{"compound": "SrLa2SnO6", "space_group": "P21/c", "system": "at 3 GPa", "method": "DFT-PBEsol", "longest La–X distance (X = first-shell neighbor) [angstrom]": 2.575, "relative volume variation [%]": -3.038}
{"compound": "NbLaBa2O6", "space_group": "C2/m, monoclinic", "system": "-0.75% equibiaxial strain in (010)", "method": "DFT-r2SCAN", "longest La–X distance (X = first-shell neighbor) [angstrom]": 2.382, "(010) out-of-plane strain [%]": 0.667}
{"compound": "LaTaO4", "space_group": "Cmc21", "method": "DFT-PBE", "longest La–X distance (X = first-shell neighbor) [angstrom]": 3.039}
{"compound": "CeLaZn4", "space_group": "Imm2", "method": "DFT-PBEsol", "longest La–X distance (X = first-shell neighbor) [angstrom]": 3.820}
{"compound": "AlLaO3", "space_group": "Imma, orthorhombic", "system": "uniaxially strained by +1% along [001]", "method": "DFT-PBEsol", "longest La–X distance (X = first-shell neighbor) [angstrom]": 2.958, "average strain perpendicular to the loading direction [%]": -0.221}
{"compound": "Ta2AlLaS8", "space_group": "Cm, monoclinic", "system": "-1% equibiaxial strain in (001)", "method": "DFT-PBE", "longest La–X distance (X = first-shell neighbor) [angstrom]": 3.054, "(001) out-of-plane strain [%]": 0.910}
{"compound": "GaLaO3", "space_group": "Imma, orthorhombic", "system": "uniaxially strained by -0.75% along [001]", "method": "DFT-PBE", "longest La–X distance (X = first-shell neighbor) [angstrom]": 2.512, "average strain perpendicular to the loading direction [%]": 0.238}
{"compound": "FeB-type LaSi", "system": "under an applied pressure of 4 GPa", "method": "DFT-PBEsol", "longest La–X distance (X = first-shell neighbor) [angstrom]": 3.214, "relative volume variation [%]": -4.864}
{"compound": "Bi2La", "space_group": "Cmce, orthorhombic", "method": "DFT-PBEsol", "longest La–X distance (X = first-shell neighbor) [angstrom]": 3.523}
{"compound": "La2Se2HI", "space_group": "Pmm2, orthorhombic", "system": "-1% equibiaxial strain in (100)", "method": "DFT-PBEsol", "longest La–X distance (X = first-shell neighbor) [angstrom]": 2.404, "(100) out-of-plane strain [%]": 0.410}
{"compound": "Sc3LuLa4O12", "space_group": "P-1, triclinic", "system": "uniaxially strained by +1% along [001]", "method": "DFT-r2SCAN", "longest La–X distance (X = first-shell neighbor) [angstrom]": 3.012, "average strain perpendicular to the loading direction [%]": -0.275}
{"compound": "MnLaSi2", "space_group": "Cmcm, orthorhombic", "system": "-2% equibiaxial strain in (100)", "method": "DFT-PBEsol", "longest La–X distance (X = first-shell neighbor) [angstrom]": 3.310, "(100) out-of-plane strain [%]": 1.801}